DFT-HSE06 run on UOS(100) slab (space group P4/nmm), t_film = 3.7 Å (remark: doubtful) finished: electron affinity (EA) = 3.47 eV
r²SCAN0 run on Cd5HgS3Te3 (space group Cm) finished: calculated bandgap = 1.96 eV